Computed values

RnF$_{3}$ [P2$_{1}$/c] | rVV10 | formation energy: -1.00 eV per atom
YAlTa$_{2}$O$_{8}$ [P2] | r2SCAN (remark: doubtful: it includes the strain energy of another functional's geometry) | formation energy: -3.34 eV per atom
MgCdSi$_{2}$As$_{4}$ [I$\bar{4}$] | HSE06 | formation energy: -0.31 eV per atom
Mg2ZnHgTe4 [Amm2] | r2SCAN | formation energy: -0.70 eV per atom
In$_{4}$AlP$_{3}$As$_{2}$ [I$\bar{4}$m2] | r2SCAN | formation energy: -0.42 eV per atom
Y$_{2}$Ag$_{2}$In$_{3}$ [C2/m] | HSE06 | formation energy: -0.43 eV per atom
Ca4CdSn2 [R-3m] | LDA | formation energy: -0.67 eV per atom
In$_{5}$As$_{2}$Sb$_{3}$ [Imm2] | r2SCAN+D4 (remark: doubtful: it includes the strain energy of another functional's geometry) | formation energy: -0.27 eV per atom
MoSeTe [P63mc] | r2SCAN+D3(BJ) | formation energy: -0.51 eV per atom
Ta$_{4}$VMn$_{5}$ [P4/mmm] | r2SCAN | formation energy: -0.12 eV per atom
Cd2CoSn [P63/mmc] | MS-PBEl (remark: doubtful: it includes the strain energy of another functional's geometry) | formation energy: 0.10 eV per atom
Cd$_{2}$BiSbO$_{6}$ [R$\bar{3}$] | PBEsol | formation energy: -1.31 eV per atom